Computed values

Q: What does HSE06 ΔSCF on r²SCAN+rVV10 geometries give for a Br atom (in BBr2; bonded to B; one of 2 alike) of the adsorbed product of the step O-H* + BBr3 → O-BBr2* + HBr on α-cristobalite SiO2(101) slab with single (Q3) silanols at a coverage of 4.9 nm⁻² (surface coverage 0.61 nm⁻²) (remark: its lab check passed, but had no case like this; the product may have lower forms)?
A: The Br 3d5/2 binding energy (referenced to the vacuum level of the adsorbate-free surface, calibrated to one measured line) is 75.87 eV.